First-principles data

formula & symmetry & theory & remark & formation energy referenced to the Immm phases of Hf₂Co₂Zn and Zr₂Co₂Zn [meV per atom] \\
\hline
HfZrCo2Zn & Imm2 & WC & doubtful: it includes the strain energy of another functional's geometry & 1.439 \\